Calculated properties

amorphous indium gallium oxide with an atomic In:Ga ratio of 2:1, Ga atom (bonded to 4 O at 1.84 to 1.91 Å), quenched, defect-free, sample ID 6 by HSE06 on r²SCAN geometries (remark: such values missed their lab check; a learned potential made the glass) → nuclear quadrupole coupling constant C_Q of ⁷¹Ga 23.2 MHz
amorphous gallium zinc oxide with an atomic Ga:Zn ratio of 2:1, Ga atom (bonded to 4 O; 3.12 Å from the defect) at an O vacancy (charge 0; the missing O was bonded to 2 Ga and 1 Zn; nearest metals Zn at 1.6 Å, Ga at 1.7 Å, Ga at 2.4 Å, Ga at 3.1 Å and Ga at 3.2 Å) by HSE06 on r²SCAN geometries (remark: such values missed their lab check; a learned potential made the glass) → nuclear quadrupole coupling constant C_Q of ⁷¹Ga 18.1 MHz